Compound, Case, Method, Remark, Result
β-Si3N4(0001) with 6.0 NH2 and 6.0 NH per nm², "Hf atom (bonded to 4 O, and to N of the surface) of intact adsorbed Hf(OMe)4, coverage 0.67 per nm²", r²SCAN ΔSCF on r²SCAN+rVV10 geometries, "its lab check passed, but had no case like this; its calibration, in a metal, may not carry over; less sure for a transition metal in a compound", "E_B(Hf 4f7/2) (adsorbate-free surface E_vac = 0, calibrated to one experimental line) 20.19 eV"
gas-phase reaction Si(CH3)3(OCH3) + cyclo[CH2SiH2CH2SiH2] → Si(CH3)3(CH2SiH2CH2SiH2OCH3), second reactant: a molecular model of a carbosilane ring of two Si; surface modeled: a low-k organosilicate, ωB97X-D3(BJ), -, distance between the Si and O atoms of the reacting bond in the first reactant 1.66 Å; MBO of the reacting Si–O bond in reactant 1 1.12; Si partial charge in the first reactant (Hirshfeld scheme) 0.43 e; length of the reacting Si–C bond in the second reactant 1.89 Å; Mayer bond index for the Si-C bond that reacts in the second reactant 1.03; Hirshfeld atomic charge of Si at the reaction center in reactant 2 0.34 e